Calculated properties

| crystal | symmetry | system | functional | remark | workfunction [eV] |
|---|---|---|---|---|---|
| Cu4Zn3Al2(10-10) surface | P-3m1, no. 164 | d_slab = 7.2 Å | HSE06 | doubtful: the cells may differ in a second way, such as a distortion that only some of them made, so their differences needn't come from the stated change | 4.3 |
| NbPd3Zn2 | P4/mmm | (110) surface, 8.0 Å film | r²SCAN | - | 4.4 |